DFT results

| formula | case | functional | normal stress at 0% strain [GPa] | normal stress at 3% strain [GPa] | normal stress at 6% strain [GPa] | normal stress at 9% strain [GPa] | normal stress at 12% strain [GPa] | normal stress at 15% strain [GPa] |
|---|---|---|---|---|---|---|---|---|
| interstitial B at the Σ5 (310)[001] symmetric tilt grain boundary in fcc Cu | one B atom per 0.20 nm² of boundary, pulled along its normal at 0 K with the lateral lattice held, 40-site bicrystal 3.6 Å across at its narrowest with boundaries 12 Å apart, strain counted from the clean bicrystal's length, tension positive | DFT-PBEsol | -2.7 | 3.2 | 8.3 | 12.5 | 15.3 | 17.8 |